Crystal; Symmetry; Theory; Remark; Calculated band gap [eV]
CsLaZr₂O₆; Amm2, #38; DFT-PBE; -; 3.11
In3AlAs4; Cm; DFT-PBEsol; doubtful: the gap is so narrow that the bands may be crossed or inverted; 0.09